Simulation summary

With DFT-r2SCAN, we obtain for a regular Si-Si bond with added OH near the interface of nitrided SiO2 on Si(001) (1.2 Å into the Si from interface 1) (remark: one site in one model; a lower structure may be missing; its rebonding leaves an atom further out short of a bond; the defect moves or rebonds away from this site; not checked against measurements) a binding energy (positive if bound) relative to a free OH radical (charge 0 before and after) of 2.77 eV.